DFT results

optB88-vdW predicts that the (001) surface of orthorhombic PtSi (space group Pnma) (9.0 Å film) (remark: doubtful: it includes the strain energy of another functional's geometry) has a surface energy of 1.57 J/m2.

DFT (PBEsol) gives a (010) slab of orthorhombic Al2NiCo (space group Pmc21, #26) (14.8 Å slab) a surface energy of 2.24 J/m2.

MACE-MPA-0 (machine-learned potential) gives the (110) surface of Hf2Pd (space group I4/mmm) (9.2 Å film) a surface energy of 1.64 J/m2.

DFT (PBE) predicts that a (110) slab of tetragonal Ti4CN3 (space group P4/mmm, #123) (4.3 Å slab) has a surface energy of 1.43 J/m2.

DFT (PBE) predicts that a (100) slab of orthorhombic ReTa (space group Cmmm, #65) (7.9 Å slab) (remark: doubtful: it includes the strain energy of another functional's geometry) has a surface energy of 3.46 J/m2.

SevenNet-0 (machine-learned potential) predicts that a (010) slab of orthorhombic IrRhO4 (space group Cmmm, #65) (12.9 Å slab) has a surface energy of 0.86 J/m2.

DFT (PBEsol) predicts that a (11-20) slab of CuPt-type GaInP2 (6.0 Å slab) has a surface energy of 0.76 J/m2.

PET-OMAD-S (machine-learned potential) predicts that the (11-20) surface of alpha-GeTe (space group R3m) (4.2 Å film) has a surface energy of 0.28 J/m2.

DFT (PBEsol) gives a (11-20) slab of rhombohedral TaGe2Sb (space group R3m, #160) (3.7 Å slab) a surface energy of 0.91 J/m2.

DFT (PBE) gives a (100) slab of orthorhombic LaSi (space group Cmcm, #63) (4.6 Å slab) a surface energy of 1.15 J/m2.

SevenNet-l3i5 (machine-learned potential) predicts that a (001) slab of beta-TaNO (10.3 Å slab) has a surface energy of 1.52 J/m2.

Measurements on TiO2 (brookite, Pbca) find a mean surface energy of 1 J/m² (calorimetry). Buckingham (force field) gives a (010) slab of brookite TiO2 (13.9 Å slab) a surface energy of 2.18 J/m2.